Computed values

a-In$_2$O$_3$, O atom (bonded to 4 In; 3.89 Å from the defect) at interstitial H (charge -1; as H on metal; nearest metals In at 1.9 Å, In at 2.0 Å, In at 2.8 Å, In at 3.3 Å and In at 3.6 Å); r²SCAN (remark: not checked against measurements; a learned potential made the glass; usually not the lowest form at this charge; without the cell's charged background, about 0.2 eV higher per unit of positive charge; with the core hole its sign may differ); initial-state O 1s core-level shift (CLS) from the mean O binding energy in the defect-free film -0.14 eV; defect-induced initial-state shift in the O 1s binding energy of the same atom -0.16 eV
In-Zn-O in the amorphous phase (In:Zn at. ratio 2:1), O atom (bonded to 3 In; 2.65 Å from the defect) at an O vacancy holding two H (charge +2; as one H on metal and a hydroxyl; the missing O was bonded to 3 In and 1 Zn; nearest metals In at 2.1 Å, In at 2.1 Å, In at 2.6 Å, Zn at 2.9 Å and In at 3.2 Å); r²SCAN (remark: not checked against measurements; a learned potential made the glass; without the cell's charged background, about 0.2 eV higher per unit of positive charge; with the core hole its sign may differ); initial-state O 1s core-level shift (CLS) from the mean O binding energy in the defect-free film 0.24 eV; defect-induced initial-state shift in the O 1s binding energy of the same atom 0.16 eV
In-Zn-O in the amorphous phase (In:Zn at. ratio 1:1), O atom (bonded to 3 In and 1 Zn; to 3 In without the defect; 2.74 Å from the defect) at interstitial H (charge -1; as H on metal; nearest metals In at 1.8 Å, In at 2.7 Å, Zn at 2.9 Å, In at 2.9 Å and Zn at 3.5 Å); r²SCAN (remark: not checked against measurements; a learned potential made the glass; the structure isn't a minimum in HSE06; usually not the lowest form at this charge; without the cell's charged background, about 0.2 eV higher per unit of positive charge; with the core hole its sign may differ); initial-state O 1s core-level shift (CLS) from the mean O binding energy in the defect-free film -0.27 eV; defect-induced initial-state shift in the O 1s binding energy of the same atom -0.13 eV
amorphous indium gallium zinc oxide with an atomic ratio of In:Ga:Zn = 3:2:1, O atom (bonded to 2 In, 1 Ga and 1 Zn; 3.15 Å from the defect) at an O vacancy (charge 0; the missing O was bonded to 2 In and 2 Ga; nearest metals Ga at 1.7 Å, Ga at 1.8 Å, In at 2.0 Å, In at 2.4 Å and In at 3.5 Å); r²SCAN (remark: not checked against measurements; a learned potential made the glass; includes a lasting rearrangement of the glass; with the core hole its sign may differ); initial-state O 1s core-level shift (CLS) from the mean O binding energy in the defect-free film 0.51 eV; defect-induced initial-state shift in the O 1s binding energy of the same atom 0.04 eV
amorphous In-Ga-Zn oxide (In:Ga:Zn = 1:4:1), O atom (bonded to 2 Ga and 1 Zn; 2.85 Å from the defect) at an O vacancy with one H 3.1 Å away (charge -1; as H on metal; the missing O was bonded to 3 Ga; the metals nearest to the vacant site are Ga at 1.6 Å, Ga at 2.3 Å, Ga at 2.6 Å, Ga at 3.0 Å and Zn at 3.2 Å); r²SCAN (remark: not checked against measurements; a learned potential made the glass; it may ionize in a larger cell; metals trap two of the electrons, and in HSE06 such forms are almost never as stable as charge +1; includes a lasting rearrangement of the glass; without the cell's charged background, about 0.2 eV higher per unit of positive charge; with the core hole its sign may differ); initial-state O 1s core-level shift (CLS) from the mean O binding energy in the defect-free film 0.16 eV; defect-induced initial-state shift in the O 1s binding energy of the same atom 0.08 eV
amorphous indium gallium zinc oxide with an atomic ratio of In:Ga:Zn = 1:1:2, O atom (bonded to 2 In and 1 Zn; 3.42 Å from the defect) at an O vacancy holding one H (charge +1; as H on metal; the missing O was bonded to 2 In and 2 Zn; nearest metals Zn at 1.7 Å, In at 2.2 Å, In at 2.5 Å, Zn at 2.7 Å and Ga at 3.2 Å); r²SCAN (remark: not checked against measurements; a learned potential made the glass; without the cell's charged background, about 0.2 eV higher per unit of positive charge; with the core hole its sign may differ); initial-state O 1s core-level shift (CLS) from the mean O binding energy in the defect-free film -0.26 eV; defect-induced initial-state shift in the O 1s binding energy of the same atom 0.01 eV
In-Zn-O in the amorphous phase (In:Zn at. ratio 5:1), interstitial H (charge -1; with two electrons trapped on metals); r²SCAN (remark: not checked against measurements; a learned potential made the glass; without the cell's charged background, about 0.2 eV higher per unit of positive charge; with the core hole its sign may differ; most sites may ionize in a larger cell; some sites aren't minima in HSE06; most sites include a lasting rearrangement of the glass; most sites are probably less stable than at charge +1); initial-state O 1s BE shift (avg. over non-OH O within 4 Å of the defect vs. same atoms without it, avg. of 29 sites) -0.03 eV; initial-state O 1s ⟨E$_B$(with defect) − E$_B$(without defect)⟩ over the same non-OH O atoms within 4 Å of the defect (minimum of 29 sites) -0.16 eV; highest of 29 per-site averages of the initial-state O 1s XPS binding energy shift for non-hydroxyl oxygen within 4 Å of the defect, with respect to the same atoms in its absence 0.28 eV
In-Ga-O in the amorphous phase (In:Ga at. ratio 1:1), O atom (bonded to 3 In and 1 Ga; 3.22 Å from the defect) at an O vacancy (charge +2; the missing O was bonded to 3 In and 1 Ga; nearest metals In at 2.1 Å, Ga at 2.2 Å, In at 2.3 Å, In at 2.6 Å and Ga at 3.4 Å); r²SCAN (remark: not checked against measurements; a learned potential made the glass; without the cell's charged background, about 0.2 eV higher per unit of positive charge; with the core hole its sign may differ); initial-state O 1s core-level shift (CLS) from the mean O binding energy in the defect-free film 0.04 eV; defect-induced initial-state shift in the O 1s binding energy of the same atom 0.25 eV
Ga-Zn-O in the amorphous phase (Ga:Zn at. ratio 1:5), O atom (bonded to 4 Zn; 2.38 Å from the defect) at an O vacancy (charge +2; the missing O was bonded to 1 Ga and 3 Zn; nearest metals Zn at 1.8 Å, Zn at 2.1 Å, Zn at 2.3 Å, Ga at 2.5 Å and Zn at 3.2 Å); r²SCAN (remark: not checked against measurements; a learned potential made the glass; without the cell's charged background, about 0.2 eV higher per unit of positive charge; with the core hole its sign may differ); initial-state O 1s core-level shift (CLS) from the mean O binding energy in the defect-free film 0.56 eV; defect-induced initial-state shift in the O 1s binding energy of the same atom 0.65 eV
amorphous In-Ga oxide (In:Ga = 1:2), O atom (bonded to 3 Ga; to 1 In and 3 Ga without the defect; 2.37 Å from the defect) at an O vacancy holding two H (charge +2; as one H on metal and a hydroxyl; the missing O was bonded to 3 Ga; nearest metals Ga at 2.0 Å, Ga at 2.1 Å, Ga at 2.3 Å, Ga at 2.8 Å and Ga at 3.1 Å); r²SCAN (remark: not checked against measurements; a learned potential made the glass; without the cell's charged background, about 0.2 eV higher per unit of positive charge; with the core hole its sign may differ); initial-state O 1s core-level shift (CLS) from the mean O binding energy in the defect-free film -0.29 eV; defect-induced initial-state shift in the O 1s binding energy of the same atom 0.05 eV
amorphous indium gallium zinc oxide with an atomic ratio of In:Ga:Zn = 2:3:1, O atom (bonded to 1 In and 3 Ga; 3.05 Å from the defect) at interstitial H (charge +1; as a hydroxyl; nearest metals Ga at 2.5 Å, In at 2.6 Å, Ga at 2.7 Å, In at 2.9 Å and Ga at 2.9 Å); r²SCAN (remark: not checked against measurements; a learned potential made the glass; without the cell's charged background, about 0.2 eV higher per unit of positive charge; with the core hole its sign may differ); initial-state O 1s core-level shift (CLS) from the mean O binding energy in the defect-free film 0.42 eV; defect-induced initial-state shift in the O 1s binding energy of the same atom -0.02 eV
Ga-Zn-O in the amorphous phase (Ga:Zn at. ratio 1:1), O atom (bonded to 1 Ga and 3 Zn; 3.31 Å from the defect) at interstitial H (charge -1; as H on metal; nearest metals Ga at 1.5 Å, Zn at 2.8 Å, Zn at 2.9 Å, Ga at 3.1 Å and Ga at 3.2 Å); r²SCAN (remark: not checked against measurements; a learned potential made the glass; usually not the lowest form at this charge; without the cell's charged background, about 0.2 eV higher per unit of positive charge; with the core hole its sign may differ); initial-state O 1s core-level shift (CLS) from the mean O binding energy in the defect-free film 0.15 eV; defect-induced initial-state shift in the O 1s binding energy of the same atom -0.05 eV
non-crystalline InGaZnO$_4$ formed by cooling at 3 kelvin per picosecond, O atom (bonded to 1 In, 1 Ga and 2 Zn; 3.28 Å from the defect) at an O vacancy (charge 0; the missing O was bonded to 2 In and 1 Ga; nearest metals In at 1.4 Å, In at 2.3 Å, Ga at 2.4 Å, In at 3.1 Å and Zn at 3.2 Å); r²SCAN (remark: not checked against measurements; a learned potential made the glass; with the core hole its sign may differ); initial-state O 1s core-level shift (CLS) from the mean O binding energy in the defect-free film -0.05 eV; defect-induced initial-state shift in the O 1s binding energy of the same atom 0.09 eV
amorphous In-Ga-Zn oxide (In:Ga:Zn = 4:1:1), O atom (bonded to 4 In; 3.96 Å from the defect) at interstitial H (charge -1; as a hydroxyl; nearest metals Zn at 2.4 Å, In at 2.5 Å, Zn at 2.7 Å, In at 2.8 Å and In at 3.0 Å); r²SCAN (remark: not checked against measurements; a learned potential made the glass; it may ionize in a larger cell; metals trap two of the electrons, and in HSE06 such forms are almost never as stable as charge +1; without the cell's charged background, about 0.2 eV higher per unit of positive charge; with the core hole its sign may differ); initial-state O 1s core-level shift (CLS) from the mean O binding energy in the defect-free film 0.49 eV; defect-induced initial-state shift in the O 1s binding energy of the same atom 0.04 eV
amorphous In-Ga-Zn oxide (In:Ga:Zn = 5:1:3), O atom (bonded to 2 In and 1 Zn; 3.76 Å from the defect) at interstitial H (charge -1; as a hydroxyl; nearest metals In at 2.3 Å, Zn at 2.5 Å, In at 2.5 Å, In at 2.7 Å and Zn at 3.0 Å); r²SCAN (remark: not checked against measurements; a learned potential made the glass; metals trap two of the electrons, and in HSE06 such forms are almost never as stable as charge +1; includes a lasting rearrangement of the glass; without the cell's charged background, about 0.2 eV higher per unit of positive charge; with the core hole its sign may differ); initial-state O 1s core-level shift (CLS) from the mean O binding energy in the defect-free film -0.22 eV; defect-induced initial-state shift in the O 1s binding energy of the same atom -0.06 eV
In-Ga-O in the amorphous phase (In:Ga at. ratio 3:1), O atom (bonded to 2 In and 1 Ga; to 3 In and 1 Ga without the defect; 3.95 Å from the defect) at interstitial H (charge -1; as a hydroxyl; nearest metals In at 2.5 Å, In at 2.6 Å, In at 2.8 Å, In at 3.0 Å and In at 3.3 Å); r²SCAN (remark: not checked against measurements; a learned potential made the glass; it may ionize in a larger cell; metals trap two of the electrons, and in HSE06 such forms are almost never as stable as charge +1; without the cell's charged background, about 0.2 eV higher per unit of positive charge; with the core hole its sign may differ); initial-state O 1s core-level shift (CLS) from the mean O binding energy in the defect-free film -0.39 eV; defect-induced initial-state shift in the O 1s binding energy of the same atom -0.58 eV
amorphous Ga-Zn oxide (Ga:Zn = 5:1), O atom (bonded to 2 Ga; 2.30 Å from the defect) at an O vacancy holding one H (charge +1; as H on metal; the missing O was bonded to 3 Ga; nearest metals Ga at 1.8 Å, Ga at 2.1 Å, Ga at 2.9 Å, Ga at 3.1 Å and Ga at 3.7 Å); r²SCAN (remark: not checked against measurements; a learned potential made the glass; includes a lasting rearrangement of the glass; without the cell's charged background, about 0.2 eV higher per unit of positive charge; with the core hole its sign may differ); initial-state O 1s core-level shift (CLS) from the mean O binding energy in the defect-free film -0.68 eV; defect-induced initial-state shift in the O 1s binding energy of the same atom 0.29 eV
In-Zn-O in the amorphous phase (In:Zn at. ratio 1:2), O atom (bonded to 2 In and 2 Zn; 2.45 Å from the defect) at an O vacancy with one H 2.9 Å away (charge -1; as H on metal; the missing O was bonded to 1 In and 3 Zn; the metals nearest to the vacant site are Zn at 1.5 Å, Zn at 1.6 Å, Zn at 1.9 Å, In at 2.7 Å and In at 2.9 Å); r²SCAN (remark: not checked against measurements; a learned potential made the glass; metals trap two of the electrons, and in HSE06 such forms are almost never as stable as charge +1; without the cell's charged background, about 0.2 eV higher per unit of positive charge; with the core hole its sign may differ); initial-state O 1s core-level shift (CLS) from the mean O binding energy in the defect-free film -0.34 eV; defect-induced initial-state shift in the O 1s binding energy of the same atom -0.35 eV
amorphous indium gallium zinc oxide with an atomic ratio of In:Ga:Zn = 2:1:1, O atom (bonded to 3 In; 2.99 Å from the defect) at an O vacancy holding two H (charge 0; as two H on metals; the missing O was bonded to 3 In; nearest metals In at 1.9 Å, In at 2.1 Å, In at 2.3 Å, In at 3.1 Å and Ga at 3.4 Å); r²SCAN (remark: not checked against measurements; a learned potential made the glass; with the core hole its sign may differ); initial-state O 1s core-level shift (CLS) from the mean O binding energy in the defect-free film 0.35 eV; defect-induced initial-state shift in the O 1s binding energy of the same atom 0.27 eV
amorphous indium gallium zinc oxide with an atomic ratio of In:Ga:Zn = 5:1:6, O atom (bonded to 1 In, 1 Ga and 1 Zn; 2.08 Å from the defect) at interstitial H (charge -1; as a hydroxyl; nearest metals In at 2.7 Å, Zn at 2.7 Å, Ga at 2.8 Å, Zn at 2.8 Å and Zn at 3.3 Å); r²SCAN (remark: not checked against measurements; a learned potential made the glass; it may ionize in a larger cell; metals trap two of the electrons, and in HSE06 such forms are almost never as stable as charge +1; without the cell's charged background, about 0.2 eV higher per unit of positive charge; with the core hole its sign may differ); initial-state O 1s core-level shift (CLS) from the mean O binding energy in the defect-free film -0.07 eV; defect-induced initial-state shift in the O 1s binding energy of the same atom 0.21 eV
amorphous indium gallium zinc oxide with an atomic ratio of In:Ga:Zn = 2:1:3, O atom (bonded to 3 In; to 3 In and 1 Zn without the defect; 2.45 Å from the defect) at an O vacancy (charge +2; the missing O was bonded to 3 In and 1 Zn; nearest metals In at 2.1 Å, In at 2.4 Å, In at 2.7 Å, Zn at 2.8 Å and Zn at 3.4 Å); r²SCAN (remark: not checked against measurements; a learned potential made the glass; includes a lasting rearrangement of the glass; without the cell's charged background, about 0.2 eV higher per unit of positive charge; with the core hole its sign may differ); initial-state O 1s core-level shift (CLS) from the mean O binding energy in the defect-free film -0.33 eV; defect-induced initial-state shift in the O 1s binding energy of the same atom -0.05 eV
amorphous indium gallium zinc oxide with an atomic ratio of In:Ga:Zn = 1:3:6, O atom (bonded to 2 Ga and 1 Zn; 3.27 Å from the defect) at interstitial H (charge +1; as a hydroxyl; nearest metals Zn at 2.4 Å, Zn at 2.4 Å, Zn at 2.6 Å, Ga at 2.8 Å and Zn at 2.8 Å); r²SCAN (remark: not checked against measurements; a learned potential made the glass; includes a lasting rearrangement of the glass; without the cell's charged background, about 0.2 eV higher per unit of positive charge; with the core hole its sign may differ); initial-state O 1s core-level shift (CLS) from the mean O binding energy in the defect-free film -0.02 eV; defect-induced initial-state shift in the O 1s binding energy of the same atom 0.05 eV
amorphous In-Ga oxide (In:Ga = 2:1), O atom (bonded to 2 In and 1 Ga; 2.86 Å from the defect) at interstitial H (charge -1; as a hydroxyl; nearest metals In at 2.5 Å, Ga at 2.6 Å, In at 2.6 Å, In at 2.7 Å and In at 3.3 Å); r²SCAN (remark: not checked against measurements; a learned potential made the glass; metals trap two of the electrons, and in HSE06 such forms are almost never as stable as charge +1; without the cell's charged background, about 0.2 eV higher per unit of positive charge; with the core hole its sign may differ); initial-state O 1s core-level shift (CLS) from the mean O binding energy in the defect-free film -0.62 eV; defect-induced initial-state shift in the O 1s binding energy of the same atom -0.13 eV
amorphous indium gallium zinc oxide with an atomic ratio of In:Ga:Zn = 1:2:1, O atom (bonded to 1 In, 1 Ga and 1 Zn; 3.26 Å from the defect) at an O vacancy with one H 3.9 Å away (charge -1; as H on metal; the missing O was bonded to 1 In and 2 Ga; the metals nearest to the vacant site are In at 1.4 Å, Ga at 1.7 Å, Zn at 2.2 Å, Ga at 2.8 Å and Zn at 3.6 Å); r²SCAN (remark: not checked against measurements; a learned potential made the glass; metals trap two of the electrons, and in HSE06 such forms are almost never as stable as charge +1; without the cell's charged background, about 0.2 eV higher per unit of positive charge; with the core hole its sign may differ); initial-state O 1s core-level shift (CLS) from the mean O binding energy in the defect-free film -0.69 eV; defect-induced initial-state shift in the O 1s binding energy of the same atom -0.26 eV
a-Ga$_2$O$_3$, O atom (bonded to 3 Ga; 2.54 Å from the defect) at an O vacancy (charge +2; the missing O was bonded to 3 Ga; nearest metals Ga at 1.4 Å, Ga at 2.0 Å, Ga at 2.3 Å, Ga at 2.7 Å and Ga at 3.3 Å); r²SCAN (remark: not checked against measurements; a learned potential made the glass; without the cell's charged background, about 0.2 eV higher per unit of positive charge; with the core hole its sign may differ); initial-state O 1s core-level shift (CLS) from the mean O binding energy in the defect-free film -0.25 eV; defect-induced initial-state shift in the O 1s binding energy of the same atom -0.09 eV
amorphous indium gallium zinc oxide with an atomic ratio of In:Ga:Zn = 3:1:1, O atom (bonded to 3 In; to 3 In and 1 Ga without the defect; 3.40 Å from the defect) at interstitial H (charge +1; as a hydroxyl; nearest metals In at 2.4 Å, Zn at 2.6 Å, In at 2.6 Å, In at 2.9 Å and Ga at 3.0 Å); r²SCAN (remark: not checked against measurements; a learned potential made the glass; without the cell's charged background, about 0.2 eV higher per unit of positive charge; with the core hole its sign may differ); initial-state O 1s core-level shift (CLS) from the mean O binding energy in the defect-free film 0.12 eV; defect-induced initial-state shift in the O 1s binding energy of the same atom -0.03 eV
Ga-Zn-O in the amorphous phase (Ga:Zn at. ratio 1:2), O atom (bonded to 1 Ga and 2 Zn; 3.34 Å from the defect) at an O vacancy (charge 0; the missing O was bonded to 1 Ga and 2 Zn; nearest metals Zn at 1.3 Å, Ga at 1.6 Å, Zn at 1.7 Å, Zn at 3.4 Å and Ga at 3.5 Å); r²SCAN (remark: not checked against measurements; a learned potential made the glass; with the core hole its sign may differ); initial-state O 1s core-level shift (CLS) from the mean O binding energy in the defect-free film 0.02 eV; defect-induced initial-state shift in the O 1s binding energy of the same atom -0.10 eV
amorphous Ga-Zn oxide (Ga:Zn = 2:1), O atom (bonded to 1 Ga and 2 Zn; 3.51 Å from the defect) at interstitial H (charge -1; as a hydroxyl; nearest metals Ga at 2.4 Å, Zn at 2.5 Å, Zn at 3.1 Å, Ga at 3.1 Å and Zn at 3.2 Å); r²SCAN (remark: not checked against measurements; a learned potential made the glass; it may ionize in a larger cell; metals trap two of the electrons; without the cell's charged background, about 0.2 eV higher per unit of positive charge; with the core hole its sign may differ); initial-state O 1s core-level shift (CLS) from the mean O binding energy in the defect-free film -0.73 eV; defect-induced initial-state shift in the O 1s binding energy of the same atom -0.39 eV